First-principles data

Calculations on the Ta-Ni-Rh compound Ta$_{2}$Ni$_{3}$Rh (#38) with HISS (remark: doubtful: the cell and its end members may not have kept one structure) yield an E$_{mix}$ (ref. TaRh$_{2}$ and TaNi$_{2}$, both Immm) of -25.75 meV per atom.